Ca3La2 (R-3m), at 8 GPa
functional: r²SCAN+SOC
volume: 31.3 Å3/atom